{"formula": "intermetallic Ti5Co3Al2", "sg": "P4/mmm", "xc": "vdW-DF-C09", "magnetization M [μB/atom]": 0.16}
{"formula": "(110)-oriented intermetallic Ir2ZnAl surface", "sg": "Fm-3m", "case": "10.6 Å film", "xc": "optB88-vdW", "remark": "doubtful: it includes the strain energy of another functional's geometry", "surface formation energy [J m-2]": 2.30}
{"formula": "intermetallic TiRhCoZn", "sg": "F-43m", "xc": "OFR2", "density of states N(E) averaged over approximately E_F ± 0.2 eV [states/eV per atom]": 0.187, "mean carrier speed at the Fermi energy [10⁵ m/s]": 3.697}
{"formula": "Cs2Sn2Cl5I", "sg": "Amm2", "case": "Te substituting for Cl (site 1 of 3), 1 in 20", "xc": "hybrid DFT (HSE06)", "remark": "doubtful", "calculated maximum gap around the Fermi energy [eV]": 1.052}